DFT results

## La3MgBi5 (space group P63/mcm, no. 193)
PBEsol, quasi-harmonic to first order results
orientationally averaged linear TEC α at room temperature (GGA-PBEsol): 18.2 10⁻⁶/K
average Grüneisen parameter at room temperature (PBEsol): 2.15
thermal pressure coefficient αK_T at room temperature (PBEsol): 3.00 MPa/K

## HfGeTe (space group P4/nmm, no. 129)
PBEsol, quasi-harmonic to first order results
orientationally averaged linear TEC α at room temperature (GGA-PBEsol): 10.2 10⁻⁶/K
average linear thermal expansion coefficient from 300 to 1000 K calculated with PBEsol: 10.6 10⁻⁶/K
average Grüneisen parameter at room temperature (PBEsol): 1.63
thermal pressure coefficient αK_T at room temperature (PBEsol): 3.14 MPa/K

## Zr5HgBi3 (space group P63/mcm, no. 193)
PBEsol, quasi-harmonic to first order results
orientationally averaged linear TEC α at room temperature (GGA-PBEsol): 10.3 10⁻⁶/K
average linear thermal expansion coefficient from 300 to 1000 K calculated with PBEsol: 10.7 10⁻⁶/K
average Grüneisen parameter at room temperature (PBEsol): 1.87
thermal pressure coefficient αK_T at room temperature (PBEsol): 3.40 MPa/K

## Ni3Si7P10 (space group Cm, no. 8)
PBEsol, quasi-harmonic to first order results
orientationally averaged linear TEC α at room temperature (GGA-PBEsol): 3.5 10⁻⁶/K
average linear thermal expansion coefficient from 300 to 1000 K calculated with PBEsol: 4.8 10⁻⁶/K
average Grüneisen parameter at room temperature (PBEsol): 0.59
thermal pressure coefficient αK_T at room temperature (PBEsol): 1.17 MPa/K

## HfZr2 (space group P6/mmm, no. 191)
PBEsol, quasi-harmonic to first order results
orientationally averaged linear TEC α at room temperature (GGA-PBEsol): 7.3 10⁻⁶/K
average linear thermal expansion coefficient from 300 to 1000 K calculated with PBEsol: 7.6 10⁻⁶/K
average Grüneisen parameter at room temperature (PBEsol): 1.24

## Y2CuAg2 (space group I4/mmm)
PBEsol, quasi-harmonic to first order results
orientationally averaged linear TEC α at room temperature (GGA-PBEsol): 14.3 10⁻⁶/K
average linear thermal expansion coefficient from 300 to 1000 K calculated with PBEsol: 14.6 10⁻⁶/K
average Grüneisen parameter at room temperature (PBEsol): 1.73
thermal pressure coefficient αK_T at room temperature (PBEsol): 3.49 MPa/K

## Tm4IrHg2Cd (space group P4/mmm, no. 123)
PBEsol, quasi-harmonic to first order results
orientationally averaged linear TEC α at room temperature (GGA-PBEsol): 14.0 10⁻⁶/K
average linear thermal expansion coefficient from 300 to 1000 K calculated with PBEsol: 14.2 10⁻⁶/K
average Grüneisen parameter at room temperature (PBEsol): 2.05
thermal pressure coefficient αK_T at room temperature (PBEsol): 3.83 MPa/K

## Mg2RhB6 (space group Cmmm, no. 65)
PBEsol, quasi-harmonic to first order results
orientationally averaged linear TEC α at room temperature (GGA-PBEsol): 7.8 10⁻⁶/K
average linear thermal expansion coefficient from 300 to 1000 K calculated with PBEsol: 10.0 10⁻⁶/K
average Grüneisen parameter at room temperature (PBEsol): 1.46
thermal pressure coefficient αK_T at room temperature (PBEsol): 4.25 MPa/K

## CsAgTeBr (space group P4/nmm, no. 129)
PBEsol, quasi-harmonic to first order results
orientationally averaged linear TEC α at room temperature (GGA-PBEsol): 27.4 10⁻⁶/K
average Grüneisen parameter at room temperature (PBEsol): 1.39
thermal pressure coefficient αK_T at room temperature (PBEsol): 1.63 MPa/K

## cubic barium silicide
PBEsol, quasi-harmonic to first order results
orientationally averaged linear TEC α at room temperature (GGA-PBEsol): 11.7 10⁻⁶/K
average linear thermal expansion coefficient from 300 to 1000 K calculated with PBEsol: 12.5 10⁻⁶/K
average Grüneisen parameter at room temperature (PBEsol): 1.29
thermal pressure coefficient αK_T at room temperature (PBEsol): 1.99 MPa/K
experiment: BaSi2 (Pnma): linear thermal expansion coefficient 8.2 10⁻⁶/K (293 to 923 K)

## Ir3Ge7-type trimolybdenum heptaantimonide
PBEsol, quasi-harmonic to first order results
orientationally averaged linear TEC α at room temperature (GGA-PBEsol): 8.5 10⁻⁶/K
average linear thermal expansion coefficient from 300 to 1000 K calculated with PBEsol: 8.8 10⁻⁶/K
average Grüneisen parameter at room temperature (PBEsol): 1.63
thermal pressure coefficient αK_T at room temperature (PBEsol): 3.05 MPa/K

## Zr3C2 (space group R-3c, no. 167)
PBEsol, quasi-harmonic to first order results
orientationally averaged linear TEC α at room temperature (GGA-PBEsol): 5.7 10⁻⁶/K
average linear thermal expansion coefficient from 300 to 1000 K calculated with PBEsol: 6.8 10⁻⁶/K
average Grüneisen parameter at room temperature (PBEsol): 1.38
thermal pressure coefficient αK_T at room temperature (PBEsol): 3.12 MPa/K

## PaRe2 (space group I41/amd, no. 141)
PBEsol, quasi-harmonic to first order results
orientationally averaged linear TEC α at room temperature (GGA-PBEsol): 4.6 10⁻⁶/K
average Grüneisen parameter at room temperature (PBEsol): 1.44
αa at room temperature (PBEsol): -8.4 10⁻⁶/K
PBEsol linear thermal expansion coefficient along the b axis at room temperature: -8.4 10⁻⁶/K
PBEsol linear thermal expansion coefficient along the c axis at room temperature: 30.5 10⁻⁶/K

## Zr5Ge3C (space group P63/mcm, no. 193)
PBEsol, quasi-harmonic to first order results
orientationally averaged linear TEC α at room temperature (GGA-PBEsol): 7.6 10⁻⁶/K
average linear thermal expansion coefficient from 300 to 1000 K calculated with PBEsol: 8.1 10⁻⁶/K
average Grüneisen parameter at room temperature (PBEsol): 1.49
thermal pressure coefficient αK_T at room temperature (PBEsol): 3.27 MPa/K

## Th5Sb4 (space group P63/mcm, no. 193)
PBEsol, quasi-harmonic to first order results
orientationally averaged linear TEC α at room temperature (GGA-PBEsol): 9.4 10⁻⁶/K
average linear thermal expansion coefficient from 300 to 1000 K calculated with PBEsol: 9.8 10⁻⁶/K
average Grüneisen parameter at room temperature (PBEsol): 1.72
thermal pressure coefficient αK_T at room temperature (PBEsol): 2.52 MPa/K

## Tb2ZnSb4 (space group P-4m2, no. 115)
PBEsol, quasi-harmonic to first order results
orientationally averaged linear TEC α at room temperature (GGA-PBEsol): 12.7 10⁻⁶/K
average linear thermal expansion coefficient from 300 to 1000 K calculated with PBEsol: 13.0 10⁻⁶/K
average Grüneisen parameter at room temperature (PBEsol): 1.52
thermal pressure coefficient αK_T at room temperature (PBEsol): 2.44 MPa/K

## zircon-type lutetium(III) phosphate (space group I41/amd, no. 141)
PBEsol, quasi-harmonic to first order results
orientationally averaged linear TEC α at room temperature (GGA-PBEsol): 4.3 10⁻⁶/K
average linear thermal expansion coefficient from 300 to 1000 K calculated with PBEsol: 5.4 10⁻⁶/K
average Grüneisen parameter at room temperature (PBEsol): 0.79
experiment: linear thermal expansion coefficient 6.44 10⁻⁶/K (zircon, 298 to 1273 K, average over axes, high-temperature XRD)

## TaRuSb (space group F-43m)
PBEsol, quasi-harmonic to first order results
orientationally averaged linear TEC α at room temperature (GGA-PBEsol): 5.7 10⁻⁶/K
average linear thermal expansion coefficient from 300 to 1000 K calculated with PBEsol: 6.0 10⁻⁶/K
average Grüneisen parameter at room temperature (PBEsol): 1.62

## Zr3Mo2Al3B (space group P63/mcm)
PBEsol, quasi-harmonic to first order results
orientationally averaged linear TEC α at room temperature (GGA-PBEsol): 6.8 10⁻⁶/K
average linear thermal expansion coefficient from 300 to 1000 K calculated with PBEsol: 7.5 10⁻⁶/K
average Grüneisen parameter at room temperature (PBEsol): 1.36
thermal pressure coefficient αK_T at room temperature (PBEsol): 3.08 MPa/K

## Zr5CdPb3 (space group P63/mcm)
PBEsol, quasi-harmonic to first order results
orientationally averaged linear TEC α at room temperature (GGA-PBEsol): 10.3 10⁻⁶/K
average linear thermal expansion coefficient from 300 to 1000 K calculated with PBEsol: 10.8 10⁻⁶/K
average Grüneisen parameter at room temperature (PBEsol): 1.78
thermal pressure coefficient αK_T at room temperature (PBEsol): 3.30 MPa/K

## RuRh3As12 (space group R-3, no. 148)
PBEsol, quasi-harmonic to first order results
orientationally averaged linear TEC α at room temperature (GGA-PBEsol): 6.9 10⁻⁶/K
average linear thermal expansion coefficient from 300 to 1000 K calculated with PBEsol: 7.5 10⁻⁶/K
average Grüneisen parameter at room temperature (PBEsol): 1.32
thermal pressure coefficient αK_T at room temperature (PBEsol): 2.70 MPa/K

## NaHoIn6 (space group Fm-3m, no. 225)
PBEsol, quasi-harmonic to first order results
orientationally averaged linear TEC α at room temperature (GGA-PBEsol): 22.6 10⁻⁶/K
average Grüneisen parameter at room temperature (PBEsol): 1.92
thermal pressure coefficient αK_T at room temperature (PBEsol): 3.27 MPa/K

## Sr7Ag3 (space group P63mc)
PBEsol, quasi-harmonic to first order results
orientationally averaged linear TEC α at room temperature (GGA-PBEsol): 19.8 10⁻⁶/K
average Grüneisen parameter at room temperature (PBEsol): 1.10
thermal pressure coefficient αK_T at room temperature (PBEsol): 1.19 MPa/K

## nickel monohydride (space group P63/mmc, no. 194)
PBEsol, quasi-harmonic to first order results
orientationally averaged linear TEC α at room temperature (GGA-PBEsol): 17.8 10⁻⁶/K
average Grüneisen parameter at room temperature (PBEsol): 2.39
thermal pressure coefficient αK_T at room temperature (PBEsol): 10.89 MPa/K

## Pd2Ga (space group Pnma, no. 62)
PBEsol, quasi-harmonic to first order results
orientationally averaged linear TEC α at room temperature (GGA-PBEsol): 12.1 10⁻⁶/K
average linear thermal expansion coefficient from 300 to 1000 K calculated with PBEsol: 12.5 10⁻⁶/K
average Grüneisen parameter at room temperature (PBEsol): 2.26
thermal pressure coefficient αK_T at room temperature (PBEsol): 6.30 MPa/K

## CaPtSi3 (space group I4mm)
PBEsol, quasi-harmonic to first order results
orientationally averaged linear TEC α at room temperature (GGA-PBEsol): 10.6 10⁻⁶/K
average linear thermal expansion coefficient from 300 to 1000 K calculated with PBEsol: 11.5 10⁻⁶/K
average Grüneisen parameter at room temperature (PBEsol): 1.61
thermal pressure coefficient αK_T at room temperature (PBEsol): 3.46 MPa/K

## HoPd4Ge3 (space group P4/mmm, no. 123)
PBEsol, quasi-harmonic to first order results
orientationally averaged linear TEC α at room temperature (GGA-PBEsol): 13.2 10⁻⁶/K
average linear thermal expansion coefficient from 300 to 1000 K calculated with PBEsol: 13.7 10⁻⁶/K
average Grüneisen parameter at room temperature (PBEsol): 2.23
thermal pressure coefficient αK_T at room temperature (PBEsol): 5.24 MPa/K

## ThOsBN (space group P4/nmm, no. 129)
PBEsol, quasi-harmonic to first order results
orientationally averaged linear TEC α at room temperature (GGA-PBEsol): 5.7 10⁻⁶/K
average linear thermal expansion coefficient from 300 to 1000 K calculated with PBEsol: 6.6 10⁻⁶/K
average Grüneisen parameter at room temperature (PBEsol): 1.67
thermal pressure coefficient αK_T at room temperature (PBEsol): 4.12 MPa/K

## rocksalt zirconium monoarsenide
PBEsol, quasi-harmonic to first order results
orientationally averaged linear TEC α at room temperature (GGA-PBEsol): 10.3 10⁻⁶/K
average linear thermal expansion coefficient from 300 to 1000 K calculated with PBEsol: 10.8 10⁻⁶/K
average Grüneisen parameter at room temperature (PBEsol): 1.95

## SmPaN2 (space group R-3m, no. 166)
PBEsol, quasi-harmonic to first order results
orientationally averaged linear TEC α at room temperature (GGA-PBEsol): 6.1 10⁻⁶/K
average linear thermal expansion coefficient from 300 to 1000 K calculated with PBEsol: 7.0 10⁻⁶/K
average Grüneisen parameter at room temperature (PBEsol): 1.44
thermal pressure coefficient αK_T at room temperature (PBEsol): 3.43 MPa/K

## dicopper sulfide (space group P43212, no. 96)
PBEsol, quasi-harmonic to first order results
orientationally averaged linear TEC α at room temperature (GGA-PBEsol): 16.9 10⁻⁶/K
average linear thermal expansion coefficient from 300 to 1000 K calculated with PBEsol: 17.7 10⁻⁶/K
average Grüneisen parameter at room temperature (PBEsol): 2.03
thermal pressure coefficient αK_T at room temperature (PBEsol): 5.50 MPa/K

## Lu3Pd3SbAs2 (space group P-62m, no. 189)
PBEsol, quasi-harmonic to first order results
orientationally averaged linear TEC α at room temperature (GGA-PBEsol): 12.9 10⁻⁶/K
average linear thermal expansion coefficient from 300 to 1000 K calculated with PBEsol: 13.2 10⁻⁶/K
average Grüneisen parameter at room temperature (PBEsol): 2.14
thermal pressure coefficient αK_T at room temperature (PBEsol): 4.59 MPa/K